NiN in F-43m | PBEsol | bulk modulus 238 GPa